Compound, Method, Result
zircon-type HfSiO4(101) grown on hexagonal BN(0001), r²SCAN+rVV10 with HSE06 band edges, valence-band edge of HfSiO4 above that of BN 0.0629 eV; conduction-band edge of HfSiO4 above that of BN 1.84 eV
trigonal La2O2S(0001) grown on hexagonal WS2(0001), r²SCAN+rVV10 with HSE06 band edges, valence-band edge of La2O2S above that of WS2 -0.235 eV; conduction-band edge of La2O2S above that of WS2 2.34 eV